Simulation summary

[DFT-LDA] wurtzite GaN alloyed with Ca and Ge at 8.33% and 8.33% of the cation sites, respectively, no applied stress, one quasirandom Ga₄₀Ca₄Ge₄N₄₈ supercell, single-domain homogeneous reversal by way of the h-BN-type structure (remark: not checked against measurements): switching barrier = 406.4 meV per formula unit, energy of the reversed state relative to the start, with the dopants left in place = 2.8 meV per formula unit, spontaneous polarization (half the charge switched along c) = 133.1 μC/cm²
[r²SCAN] fcc Rh Σ3 [1-10] ATGB with (552)/(112) planes (remark: this method missed its lab check): grain boundary energy = 0.624 J/m², excess volume per area = 0.15 Å
[optB88-vdW//rev-vdW-DF2] splitting of chemisorbed AlH(CH₃) into adsorbed Al(CH₃) and a hydrogen adatom on Al-terminated Al₃Ti(110) (remark: this method puts whole depositions too far uphill): reaction energy (each species adsorbed separately) = 0.08 eV
[HSE] InGaZnO4 (P2/m), Ga on Zn's site next to N on O's site, with its cations ordered, in its lowest form at each charge (remark: not checked against measurements): relaxation volume (charge +1, Fermi level at the valence band top) = 2.9 Å³, relaxation volume (charge +1, Fermi level at the conduction band bottom) = 6.6 Å³
[HSE06 on r2SCAN+rVV10 geometries] freestanding HfO₂ membrane with (011) faces and 8 cation layers, derived from the polar oIII polymorph (Pca2_1), c as the polar axis, biaxial strain of -1.5%, OH⁻/H⁺ adsorbed on the positive/negative polar surfaces, 1 each per 36 Å² (remark: this method missed its lab check; sensitive to the arrangement of H; the k-mesh can miss a band edge): ionisation energy (from the bulk band edge, polarization's positive face) = 8.15 eV, ionisation energy (from the bulk band edge, polarization's negative face) = 7.04 eV
[PBEsol (partly with r2SCAN force constants) + T-matrix and Boltzmann transport] BN (F-43m), Ni interstitial defect (Niᵢ), charge q = 0, n_def = 1×10²⁰ cm⁻³ (remark: the same calculation in r2SCAN missed its lab check; rough, as a distortion around the defect is nearly unstable): lattice thermal conductivity at 300 K (with only the defect's force-constant change, as if it had no mass) = 247 W/(m K)
[B2GP-PLYP-D3(BJ)//ωB97X-D3(BJ)] gas-phase dissociative electron attachment e⁻ + Me2NNH2 → NMe2 + NH2⁻, parent molecule: 1,1-dimethylhydrazine (remark: not checked against measurements): thermochemical threshold energy at 0 K = 1.85 eV
[rev-vdW-DF2] (OH + H)/AlN(10-10) at full coverage (one OH atop each surface Al, one H atop each surface N), band of the torsion of OH bonded to Al (6 modes per cell), 0.9 nm² surface cell (remark: less sure, as it couples to atoms that were held): harmonic wavenumber (intensity-weighted mean) = 506 cm-1
[r2SCAN-D4/SMD//B3LYP-D4 with no outer waters] the aqueous equilibrium [Ga(H2O)6]³⁺ + CH5N ⇌ [Ga(CH5N)(H2O)5]³⁺ + H2O, ligand, in any protonation state: methylamine (remark: the same calculation in ωB97M-V/SMD missed its lab check; the method's mean absolute error on like measurements is 8.8 log units): log10 of the binding constant at 25 °C = 6.7
[r²SCAN] beta-Si₃N₄, Ir-on-Si substitution (IrSi), spin-polarized, total moment 1 μB at charge state -2 and 0 μB at charge state -3, not the lowest-energy structure but a metastable one at charge state -2 (remark: the spin is unsure; this method missed its lab check): transition level above valence band (-2/-3) = 3.62 eV, transition level below conduction band (-2/-3) = 1.37 eV
[r2SCAN with spin–orbit coupling + Boltzmann transport with a constant relaxation time] B2 YMg (Pm-3m), structure optimized with r2SCAN (remark: the same calculation in r2SCAN missed its lab check on Hall coefficients for a constant mean free path; the mean Hall coefficient's sign depends on the scattering that is assumed): ordinary weak-field Hall coefficient at 295 K (negative if electron-like) = 0.476 ×10⁻¹⁰ m³/C
[r²SCAN] amorphous In-Ga-Zn oxide (In:Ga:Zn = 1:2:1), O atom (bonded to 3 Ga; 2.74 Å from the defect) at an O vacancy holding one H (charge +1; as H on metal; the missing O was bonded to 3 Ga; nearest metals Ga at 1.9 Å, Ga at 2.3 Å, Ga at 2.3 Å, Zn at 2.5 Å and Ga at 3.4 Å) (remark: not checked against measurements; a learned potential made the glass; without the cell's charged background, about 0.2 eV higher per unit of positive charge; with the core hole its sign may differ): initial-state O 1s binding-energy shift (relative to its element's mean in the defect-free film) = -0.05 eV, initial-state O 1s binding-energy shift (relative to the same atom without the defect) = -0.02 eV
[PBEsol + Boltzmann transport] fcc Ir(111) with one surface Ir vacancy per cell, in-plane cell area 102 Å² (remark: the same calculation in r2SCAN missed its lab check): diffuseness 1 - p of electron scattering (share of drift momentum lost, 0 if specular) = 0.703, added resistivity times thickness per surface of a thick film = 4.13 μΩ cm nm, diffuse-scattering cross-section per defect = 17.1 Å², rise in resistivity times thickness over the clean surface's, scaled to one defect per nm² = 1.00 μΩ cm nm
[transition-state theory on rev-vdW-DF2//r2SCAN+rVV10] bare Mo(110) surface, reaction MoCl5 → MoCl4* + Cl* at a full inhibitor layer of 3-hexyne (bound by hexyne → C6H9* + ½ H2; 3.3 per nm²), surface cell area 1.54 nm², p = 10 Pa (remark: not checked against measurements; a product has no bond to the surface, and might desorb; each molecule is taken to wait as the bound ion; from a constrained structure, not a true saddle; the top may be a constrained point on the way into the layer; with estimated vibrations): log10 of the reverse rate constant in s⁻¹ (400 °C) = 5.6
[HSE06 on r2SCAN geometries] amorphous Ga-Zn-O with Ga:Zn = 2:1, O atom (neighbours Ga at 1.91 Å (which has 3 O), Ga at 1.98 Å (4 O), Zn at 2.09 Å (4 O), Zn at 2.28 Å (4 O); 3.56 Å from the defect) at an O vacancy holding one H (charge 0; as H on metal; the missing O was bonded to 2 Ga and 1 Zn; nearest metals Ga at 1.7 Å, Ga at 2.1 Å, Zn at 2.2 Å, Ga at 3.1 Å and Ga at 3.3 Å) (remark: not checked against measurements; a learned potential made the glass; it may ionize in a larger cell; this form is never the stable one in HSE06): isotropic ¹⁷O hyperfine coupling = -129 MHz, principal ¹⁷O hyperfine value (smallest in size) = -114 MHz, principal ¹⁷O hyperfine value (middle in size) = -115 MHz, principal ¹⁷O hyperfine value (largest in size) = -158 MHz
[ωB97M-V/SMD//B3LYP-D4] second transition state in the aqueous cleavage of the Si-O bond of SiF3-OSi(OSiH3)3 (a cluster model of SiO2) by acid hydrolysis with H3O⁺, 3 further explicit waters, etchant at 1 mol/L, associative path; at this point: H transfer: Si-O Wiberg bond order (bond to the leaving group) = 0.68, intrinsic atomic orbital charge on the central Si = 2.03 e, intrinsic atomic orbital charge on the leaving O = -1.02 e